Computed values

According to GGA-PBE, GeSi4C4Sn [P3m1] (+0.8% biaxial strain in the (11-20) plane) has a strain component in the direction normal to (11-20) of -0.388 %.
According to r²SCAN, HgCd5S3Te3 [P3m1] (-1% biaxial strain in the (11-20) plane) has a strain component in the direction normal to (11-20) of 1.171 %.
At the r²SCAN level, HgZn3Te4 [P3m1] (+1.5% biaxial strain in the (11-20) plane) shows a strain component in the direction normal to (11-20) of -1.127 %.
According to GGA-PBE, MoVC [P3m1] (-0.5% biaxial strain in the (11-20) plane) has a strain component in the direction normal to (11-20) of 0.265 %.
According to r²SCAN, ZrRuSi [P-62m] (+1% biaxial strain in the (11-20) plane) has a strain component in the direction normal to (11-20) of -0.754 %.
According to GGA-PBEsol, NiMnP [P-62m] (+0.8% biaxial strain in the (11-20) plane) has a strain component in the direction normal to (11-20) of -0.715 %.
According to GGA-PBEsol, ScYAl2O6 [P-3m1] (-0.8% biaxial strain in the (11-20) plane) has a strain component in the direction normal to (11-20) of 0.814 %.
According to r²SCAN, Mg2In2O5 [P63/mmc] (+1% biaxial strain in the (11-20) plane) has a strain component in the direction normal to (11-20) of -1.007 %.
According to GGA-PBE, MgSnN2 [P3m1] (+1.6% biaxial strain in the (11-20) plane) has a strain component in the direction normal to (11-20) of -1.036 %.
At the GGA-PBEsol level, Ga2Al2SbAs3 [R3m] (+4.5% biaxial strain in the (11-20) plane) shows a strain component in the direction normal to (11-20) of -2.204 %.
At the GGA-PBEsol level, Ni4FeLa [P-6m2] (-1.2% biaxial strain in the (11-20) plane) shows a strain component in the direction normal to (11-20) of 1.254 %.
According to GGA-PBE, Mg2STe [P3m1] (-2.4% biaxial strain in the (11-20) plane) has a strain component in the direction normal to (11-20) of 2.572 %.
According to r²SCAN, Ag2TaNbO6 [R3] (+0.8% biaxial strain in the (11-20) plane) has a strain component in the direction normal to (11-20) of -0.802 %.
At the GGA-PBEsol level, α-quartz-type iron(III) phosphate [P3121] (-0.5% biaxial strain in the (11-20) plane) (remark: not the ground state) shows a strain component in the direction normal to (11-20) of 0.224 %.
At the r²SCAN level, ScInO3 [P3m1] (-2.4% biaxial strain in the (11-20) plane) shows a strain component in the direction normal to (11-20) of 2.460 %.
According to r²SCAN, Al3Ta2C4 [P63/mmc] (-1% biaxial strain in the (11-20) plane) has a strain component in the direction normal to (11-20) of 0.685 %.